{"formula": "thermal Ru ALD on Ru(0001) with Ru(cod)(CO)3 as the precursor and then HCOOH as the co-reactant", "case": "doses: 10 Pa for 2 s then 100 Pa for 10 s, with 5 s purges, cod: 1,5-cyclooctadiene", "xc": "a mean-field microkinetic model on rev-vdW-DF2 (worse than guessing on published processes)", "remark": "this model missed its lab check; the model has no sink for the precursor's carbon, so any that stays limits growth; no sign that the precursor is stable; rests on which adsorbates are assumed to crowd each other; the precursor may go on decomposing, so the real window may end far lower; the film may be impure", "maximum deposition temperature within the ALD window, scanned from 50 to 400 °C [°C]": 400}
{"formula": "amorphous HfO2 with 6.7 OH/nm²", "case": "bis(ethylcyclopentadienyl)ruthenium adsorbed on a full inhibitor layer of 3-hexyne (bound by hexyne + H* → C6H11*; 2.5 per nm²), 1.19 nm² cell, gas at 10 Pa", "xc": "transition-state theory on ωB97M-V//r2SCAN+rVV10", "remark": "not checked against measurements; one patch of a glass that a learned potential made; with estimated vibrations", "base-10 logarithm of the equilibrium fractional coverage of the intact adsorbate at 250 °C, without reactions": -6.6}
{"formula": "InGaZnO4", "sg": "P2/m", "case": "complex of a vacancy on the Ga sublattice and H in an interstitial position, with its cations ordered, net spin 0 μB at charge 0 and 1 μB at charge -1, in a metastable form at charge 0", "xc": "HSE06 hybrid DFT", "remark": "one charge is never the lowest (negative U); a lower electronic state was found; one charge would lose its carrier to a band", "(0/-) defect level above the top of the valence band [eV]": -0.04, "(0/-) defect level below the bottom of the conduction band [eV]": 3.06}
{"formula": "α-cristobalite SiO2 (101) with silanol number αOH = 4.9 nm⁻² (single silanols)", "case": "Hf atom (in C2H7HfO3; bonded to 3 O, and to 2 O of the surface) of the adsorbed product of the step O-Hf(OMe)3* + H2O → O-Hf(OH)(OMe)2* + MeOH (earlier: Hf(OMe)4 monomer binds at O-H and loses OMe as MeOH), coverage 0.61 per nm²", "xc": "r2SCAN on r2SCAN+rVV10 geometries", "remark": "the product may have lower forms", "ground-state partial charge on Hf from Bader analysis [e]": 2.60, "Bader charge on Hf in the core-hole state, including the charge of the hole [e]": 2.76, "Bader electron gain ΔN of the adsorbate in response to core ionization (overestimates the transferred charge)": 0.29}
{"formula": "Si(100)-(2×1), with one H on each dimer atom, after adsorbing 1.7 HF per nm²", "case": "reaction HF(g) → HF(surface, split or whole), 1.18 nm² cell", "xc": "r2SCAN+rVV10", "remark": "this method missed its lab check on metals; a rebuilt layer, which a real surface needn't reach", "mean reaction energy between zero coverage and this coverage [eV]": -1.45, "avg. reaction energy, initial coverage 0.8 nm⁻², final coverage as stated [eV]": -1.65}
{"formula": "TaZn2", "sg": "P63/mmc", "case": "r2SCAN structure", "xc": "HSE06 hybrid DFT", "ρ₀λ product along a (constant mean free path approximation) [×10⁻¹⁶ Ω m²]": 32.5, "c-axis ρ₀λ figure of merit in the constant-mean-free-path approximation [×10⁻¹⁶ Ω m²]": 21.5, "ρλ (constant λ, from direction-averaged σ) [×10⁻¹⁶ Ω m²]": 27.8}
{"formula": "CF3C(O)CC(CF3)O* on Ir(111)", "xc": "rev-vdW-DF2", "nearest surface Ir distance from adsorbate O [Å]": 2.08, "nearest surface Ir distance from adsorbate C [Å]": 2.17, "O-C bond length of the adsorbed species [Å]": 1.27, "r_max(C–C), adsorbate-internal bonds [Å]": 1.55, "largest C-F bond length inside the adsorbate [Å]": 1.35}
{"formula": "Ge(100)-(2×1), with one Br on each dimer atom", "case": "etch step (*Ge)2GeBr2 + HF(g) → (*Ge)GeBr2F + *GeH (HF breaking the Ge-Ge back bond; once the site has reacted with 1 Br2), 1.28 nm² cell", "xc": "r2SCAN+rVV10", "remark": "this method missed its lab check on barriers; a barrierless path may exist; a higher saddle may lie on the way; a ligand bridges two atoms, which the equation doesn't show; includes the strain of a crowded layer; other bonds change too; the saddle covers only a later part of the step; the saddle covers only part of the step", "energy barrier for the reverse reaction [eV]": 0.44}
{"formula": "(0001) surface of β-Si3N4 bearing 6.0 NH2 and 6.0 NH per square nanometer", "case": "band of the antisymmetric N-H stretch of hydrogen-bonded NH2 bonded to Si (one mode per cell) at the reacting site before the step N-MoCl4* + NH3 → N-MoCl3(NH2)* + HCl (earlier: MoCl5 binds at N-H and loses Cl as HCl; one surface proton had also moved), 1.5 nm² cell", "xc": "r2SCAN+rVV10", "remark": "not checked against measurements", "integrated IR absorption intensity per cell, polarised along the surface normal [km/mol]": 15}